Computed values

According to r2SCAN+rVV10, LaScSb (I4/mmm) has an atomic volume of 29 A^3/atom.

According to r2SCAN+rVV10, WRh3As5 (P21) has an atomic volume of 16 A^3/atom.

According to r2SCAN+rVV10, promethium tantalum bromide (PmTaBr8) (#13) has an atomic volume of 34 A^3/atom.

At the HSE06+D3 level, CBi2 (#10) shows an atomic volume of 25 A^3/atom.

At the r2SCAN+rVV10 level, zirconium telluride (Zr2Te5) (#12) shows an atomic volume of 28 A^3/atom.

According to DFT-r2SCAN, SrSc2IrO6 (P-3m1) has an atomic volume of 12 A^3/atom.

According to DFT-r2SCAN, barium titanium phosphide (BaTiP2) (#67) has an atomic volume of 26 A^3/atom.

According to r2SCAN+rVV10, cobalt gallium selenide (CoGaSe3) (#36) has an atomic volume of 20 A^3/atom.